{"compound": "C49 HfSi2", "space_group": "Cmcm", "system": "(131) surface", "method": "r²SCAN", "specific surface energy [J/m²]": 1.60}
{"compound": "Ba2Si3Te2O12(311)", "space_group": "No. 43", "method": "r²SCAN", "specific surface energy [J/m²]": 0.83}